DD-PBE0 on HSE06 geometries predicts that Si on Al's site next to Zr on Al's site in alpha-Al2O3 (space group R-3c) (charge -1, spin 1/2, about C1 symmetry) (remark: this charge is never the stable one) has a total aluminum spin population of 0.06 electrons, a total oxygen spin population of 0.29 electrons, a total silicon spin population of 0.01 electrons and a total zirconium spin population of 0.64 electrons.